DFT results

monoclinic ordered Ni2Ge0.25Si0.75 (Pm) by GGA-PBE -> mean distance from Ni to its 13 nearest neighbours 2.576 Å